Computed values

Task: estimate the optB88-vdW//rev-vdW-DF2 result for the elementary step Al(CH₃)Br₂* + * → Al(CH₃)Br* + Br* on Mo(110) (remark: the same calculation in rev-vdW-DF2 missed its lab check; no saddle, as the path falls straight to the products; a reactant or product has no intact minimum; further bonds break past the saddle).
Answer: maximum energy along the proposed reaction path, relative to the gas-phase reactant -2.75 eV

Task: estimate the RPBE//rev-vdW-DF2 result for the elementary step O₃* → O₂* + O* on EtCp-covered Ru(0001) (1.3 EtCp nm⁻²) (in-plane cell area 1.59 nm²) (remark: no saddle, as the path falls straight to the products; a reactant or product has no intact minimum; further bonds break past the saddle).
Answer: maximum energy along the proposed reaction path, relative to the gas-phase reactant -2.35 eV

Task: estimate the rev-vdW-DF2 result for the reaction Cu(acac)2* → Cu(acac)* + acac* on Al-terminated θ-CuAl2(001) precovered with 1.6 CH3CH(CH2)CH3 per nm² (1.83 nm² cell, acac: acetylacetonate) (remark: this method missed its lab check on clean surfaces' barriers; the surface itself rearranges; counts from the reactant's rearranged layer; no saddle, as the path falls straight to the products; the top lies below the separated reactants or products).
Answer: maximum energy along the proposed reaction path, relative to the gas-phase reactant -4.43 eV

Task: estimate the rev-vdW-DF2 result for the elementary step SiH₃F* + * → SiH₂F* + H* on Rh(111) (remark: this method missed its lab check; it probably has a faster way to split; no saddle was found on the path; a reactant or product has no intact minimum; further bonds break past the saddle).
Answer: maximum energy along the proposed reaction path, relative to the gas-phase reactant -0.13 eV